DFT results

zircon-type hafnium silicate, complex formed by yttrium substituting for hafnium and boron substituting for silicon (Y_Hf–B_Si), in the q = 0 charge state / r2SCAN meta-GGA (remark: such values missed their lab check, which had only other elements) / initial-state Hf 4f binding-energy shift from the perfect crystal (one atom 3.9 Å from the defect's centre): -0.25 eV / initial-state Hf 4f binding-energy shift from the perfect crystal (one atom 5.2 Å from the defect's centre): 0.45 eV